Simulation summary

amorphous GeSe network, reaction Ge-Ge + H2 → Ge-H + H-Ge of one molecule with one Ge-Ge bond, at one 2.52 Å bond picked as typical, with the attacked Ge bonded to 4 Ge, and the leaving Ge to 2 Se and 2 Ge at angles of 85°, 114° and 120° to the bond, in the product by r²SCAN+rVV10 (remark: a learned potential made the glass; other bonds change too) => net Bader charge of the germanium atom under attack 0.47 e, QTAIM charge of the leaving Ge atom 0.81 e, QTAIM charge of the molecule's attacking H atom -0.29 e, AIM charge on the hydrogen atom being transferred -0.30 e
amorphous GeS2 network, reaction Ge-S + HBr → Ge-Br + H-S of one molecule with one Ge-S bond, product of attack on a representative 2.22 Å Ge–S bond, attacked Ge initially coordinated by 4 S, leaving S by 2 Ge at 106° to that bond by r²SCAN+rVV10 (remark: a learned potential made the glass) => net Bader charge of the germanium atom under attack 1.41 e, QTAIM charge of the leaving S atom -0.32 e, AIM charge on the bromine atom from the reactant molecule -0.41 e, AIM charge on the hydrogen atom being transferred 0.01 e